compound, symmetry, system, theory, M_tot per cell [μ_B], largest local magnetic moment (spin contribution) [μ_B]
Ca2PbI6, P-31m, "neutral I vacancy, 27-atom cell", r2SCAN+rVV10, 1, 0.335